Calculations on the neutral Va_In defect in InGaB2N4 (space group I-42m, No. 121) (32-atom cell, from the pure elements) with r²SCAN+rVV10 (remark: doubtful: it includes the strain energy of another functional's geometry) yield a formation energy E_f of 3.3 eV.
With HSE06, we obtain for a MgHgS2(11-20) slab (space group R-3m, No. 166) (3.9 Å film) a γ_surf of 0.1 J m-2.